First-principles data

Calculations on AuSnSb (space group P3m1) (at 6 GPa) with vdW-DF-cx yield a density of states within about 0.2 eV of the Fermi energy of 0.416 states/eV per atom and a mean Fermi speed of 11.67 10⁵ m/s.

With r2SCAN, we obtain for CaScAu2Ga2 (space group P-3m1) (at 4 GPa) a density of states within about 0.2 eV of the Fermi energy of 0.359 states/eV per atom.

With LDA, we obtain for CaLaSe2 (space group R-3m) a density of states within about 0.2 eV of the Fermi energy of 0.453 states/eV per atom and a mean Fermi speed of 5.072 10⁵ m/s.

With PBEsol, we obtain for CdWN2 (space group P63/mmc) a density of states within about 0.2 eV of the Fermi energy of 0.136 states/eV per atom.

With r2SCAN, we obtain for PtIn2 (space group Fm-3m) (-2.4% biaxial strain in the (111) plane) a density of states within about 0.2 eV of the Fermi energy of 0.361 states/eV per atom, a mean Fermi speed of 11.76 10⁵ m/s, an E_strain of 11.61 meV atom⁻¹ and a mean biaxial stress (tension positive) of -3.363 GPa.

With HSE06, we obtain for Hf2ZnGa3 (space group R-3m) a density of states within about 0.2 eV of the Fermi energy of 0.314 states/eV per atom.

With r²SCAN+rVV10, we obtain for W2TiCr3 (space group Amm2) a density of states within about 0.2 eV of the Fermi energy of 0.528 states/eV per atom.

Calculations on Cu4As (space group I4/m) (+2.4% uniaxial strain along [110]) with WC yield a density of states within about 0.2 eV of the Fermi energy of 0.299 states/eV per atom.

With OFR2, we obtain for NbW2C2 (space group R-3m) a density of states within about 0.2 eV of the Fermi energy of 0.418 states/eV per atom.

With PBEsol, we obtain for WNb (space group P21/m) (on the lattice of TaNb) a density of states within about 0.2 eV of the Fermi energy of 0.760 states/eV per atom, a mean Fermi speed of 5.541 10⁵ m/s, a Drude plasma energy ħω_p averaged over directions of 7.230 eV and a direction-averaged ρλ of 7.355 10⁻¹⁶ Ω m².

Calculations on beta-molybdenum diboride (space group R-3m) with r²SCAN-L yield a density of states within about 0.2 eV of the Fermi energy of 0.324 states/eV per atom.

Calculations on Y3IrZn2Al3 (space group P-62m) with SCAN yield a density of states within about 0.2 eV of the Fermi energy of 0.829 states/eV per atom.

Calculations on Mg2PtSi (space group P63/mmc) with r2SCAN yield a density of states within about 0.2 eV of the Fermi energy of 0.225 states/eV per atom.

Calculations on W2MnSe4Te2 (space group P3m1) with LDA (remark: not the ground state) yield a density of states within about 0.2 eV of the Fermi energy of 0.232 states/eV per atom, a spin polarization around the Fermi energy of 82.53 % and a maximum local spin moment of 1.220 Bohr magnetons.

With r2SCAN, we obtain for Mo2RuNi (space group Pmm2) a density of states within about 0.2 eV of the Fermi energy of 0.970 states/eV per atom, a mean Fermi speed of 3.609 10⁵ m/s, a Drude plasma energy ħω_p averaged over directions of 5.596 eV and a direction-averaged ρλ of 6.962 10⁻¹⁶ Ω m².

With r2SCAN, we obtain for Ta2PdSb3 (space group P-4m2) (on the lattice of Zr2PdSb3) a density of states within about 0.2 eV of the Fermi energy of 0.725 states/eV per atom.

With PBEsol, we obtain for Mn2FeSi (space group F-43m) (remark: not the ground state; doubtful) a density of states within about 0.2 eV of the Fermi energy of 0.385 states/eV per atom, a mean Fermi speed of 1.604 10⁵ m/s, a spin polarization around the Fermi energy of 58.94 %, a G_VRH of 145.5 GPa, an E_VRH of 367.0 GPa and an elastic constant C11 of 392.0 GPa.

Calculations on Mo5IrAl2 (space group P-4m2) with r2SCAN yield a density of states within about 0.2 eV of the Fermi energy of 0.591 states/eV per atom.

Calculations on IrAgCu2 (space group P4/mmm) (at 5 GPa) with HISS yield a density of states within about 0.2 eV of the Fermi energy of 0.542 states/eV per atom and a mean Fermi speed of 5.508 10⁵ m/s.

With r2SCAN, we obtain for Mo2CrMn3 (space group R-3m) a density of states within about 0.2 eV of the Fermi energy of 1.371 states/eV per atom.

Calculations on BaSbAs (space group Amm2) with LDA (remark: doubtful) yield a density of states within about 0.2 eV of the Fermi energy of 0.304 states/eV per atom.

With PBEsol, we obtain for Ti2SiC (space group P4/mmm) (-1% uniaxial strain along [100]) a density of states within about 0.2 eV of the Fermi energy of 0.214 states/eV per atom, a mean Fermi speed of 3.348 10⁵ m/s, an E_strain of 0.860 meV atom⁻¹ and a stress along the uniaxial loading direction (positive for tension) of -2.120 GPa.

With HISS, we obtain for In4NAs3 (space group P3m1) a density of states within about 0.2 eV of the Fermi energy of 0.033 states/eV per atom.

Calculations on LaScP2 (space group P4/mmm) with HSE12s yield a density of states within about 0.2 eV of the Fermi energy of 0.054 states/eV per atom, a G_VRH of 56.70 GPa, an E_VRH of 139.1 GPa, an elastic constant C11 of 156.5 GPa, an elastic constant C12 of 67.37 GPa and an elastic constant C13 of 30.20 GPa.